α-cristobalite SiO₂(101) with a single-silanol density of 4.9 nm⁻², band of the Zr-O stretch of OH bonded to Zr (the lower in wavenumber of 2 such; 2 modes per cell) at the reacting site before the step Zr-O-H* + Hf(NMe2)4 → Zr-O-Hf(NMe2)3* + HNMe2 (earlier: ZrCl4 binds at O-H and loses Cl as HCl, then H2O replaces the grafted group's Cl with OH, releasing HCl (three times)), cell covering 1.6 square nanometres
functional: r2SCAN+rVV10
remark: such values missed their lab check in r2SCAN+rVV10; less sure, as it couples to atoms that were held
intensity-weighted band centre (harmonic): 569 cm-1
harmonic wavenumber after deuteration (H → D): 559 cm-1

Si₃N₄ (amorphous, surface NH₂: 4.3 nm⁻², surface NH: 4.3 nm⁻²), band of the umbrella of CH3 bonded to Si (3 modes per cell) at the reacting site after the step N-H* + SiMe3(NMe2) → N-SiMe3* + HNMe2, cell covering 1.2 square nanometres
functional: DFT-PBEsol
remark: such values missed their lab check in r2SCAN+rVV10; one small patch, and a learned potential made the glass; the product may have lower forms
intensity-weighted band centre (harmonic): 1201 cm-1

clean Ru(0001) surface, band of the skeletal bend at Ru bonded to C and 9 Ru (mixed with the skeletal bend at CH2 bonded to C and three Ru; antisymmetric Ru-C stretch of CH2 bonded to C and three Ru; one mode per cell) at the reacting site before the step ZnEt* → Zn* + Et* (earlier: ZnEt2 dissociates at its bond to Et), cell covering 1.0 square nanometres
functional: r2SCAN+rVV10
remark: such values missed their lab check in r2SCAN+rVV10
harmonic frequency ω: 322 cm-1
harmonic wavenumber after deuteration (H → D): 275 cm-1

otherwise uncovered (001) face of silicon in its 2×1 reconstruction, band of the bend of SiH bonded to two Si and Sn (the lower in wavenumber of 2 such; one mode per cell) at the reacting site before the step H* + H* → H2(g) (at the two atoms of one dimer (Si-H and Sn-H)), cell covering 2.4 square nanometres
functional: r2SCAN+rVV10
harmonic frequency ω: 569 cm-1
harmonic wavenumber after deuteration (H → D): 421 cm-1